Calculated properties

K₄SeSO₆ (#156) (ε_biax = -3% in the (0001) plane) was studied in LDA, where its volume equals 16.5 A^3/atom.

Zr₂VC₃ (#139) was studied in r²SCAN+rVV10, where its volume equals 11.7 A^3/atom.